Simulation summary

* Ca2PbBr6 (C2/m), +2.4% biaxial strain in the (001) plane, other dimensions held: HSE06+D3(BJ) computed smallest valence-to-conduction band gap at the same k-point 4.297 eV, elastic strain energy 4.982 meV per atom, mean in-plane stress σ<sub>∥</sub> (positive = tensile) 0.965 GPa
* CaMg2Pd3 (P4/mmm): optPBE-vdW (remark: doubtful) N(E) within ~0.2 eV of E<sub>F</sub> 0.378 states/eV per atom
* orthorhombic InGa<sub>2</sub>Sb<sub>2</sub>P (Cmc2<sub>1</sub>): PBEsol formation enthalpy -0.13 eV per atom
* Cd3Hg2Zn2S7 (R3m): r²SCAN crystal density 5.442 g/cm3, average nearest-neighbor distance 2.462 Å, length of lattice vector a 4.054 Å, cell parameter along the c axis 70.34 Å, mean bond length between the S site and its 4 nearest neighbours 2.495 Å